- BCo2Fe(101) slab (space group Pnma): r2SCAN surface energy 2.69 J/m²
- Ba3F2In2O5(001) slab (space group I4/mmm): r2SCAN ionization energy 3.46 eV
- rock-salt CaSe (space group Fm-3m): r2SCAN magnetic moment 0.00 μB per atom
- MgVO2 (space group R-3m): r2SCAN+U volume 9.7 Å³ per atom
- double perovskite Ba2NbO6Sc: HSE06 theoretical band gap 4.23 eV
- P2S6Sr2 (space group P2_1/c): r2SCAN+rVV10 formation energy -1.34 eV per atom
- YCuTe2 (space group P3m1): r2SCAN density 6.00 g/cm³, energy above competing phases 31 meV/atom, cohesive energy 4.20 eV/atom
- Li9V5Si2O16 (space group P-1): r2SCAN+U theoretical band gap 1.30 eV
- gold(I) chloride (space group I4_1/amd): rev-vdW-DF2 magnetic moment 0.00 μB per atom
- Al12Fe7 (space group P-1): r2SCAN+DMFT at 600 K with a fixed double counting magnetic ions' share of the states at the poorer edge of the gap by DMFT, taken as 0 if there is no gap or a wide band sets it 0.00 %
- AsCoMn (space group Pnma): r2SCAN largest atomic moment 3.69 μB, magnetisation 0.90 T, size of the spin polarisation at Fermi level 7 %, lead of parallel spins over the best other order 31.3 meV per magnetic atom
- CaMgO7Si2Sr (space group P2_1): HSE06 theoretical least direct gap 6.67 eV, theoretical band gap with spin-orbit coupling 6.31 eV